Ba2YS3 (C2/m), 300 K by r²SCAN+rVV10 → cubic-to-harmonic force ratio in percent at classical thermal displacements 18, four-phonon scattering as a percentage of all scattering of heat-carrying phonons 7, tunnelling contribution as a percentage of thermal conductivity 2
CaLaCoNbO6 (Pc), 600 K by r²SCAN+U → cubic-to-harmonic force ratio in percent at classical thermal displacements 21, four-phonon scattering as a percentage of all scattering of heat-carrying phonons 12, tunnelling contribution as a percentage of thermal conductivity 41